Q: What does r2SCAN give for a fluorine–silicon defect pair (F_C–Si_C) in 4H-carborundum?
A: The metastable (2+/3+) CTL above the VBM is 0.37 eV and the metastable (+/2+) CTL above the VBM is -0.09 eV.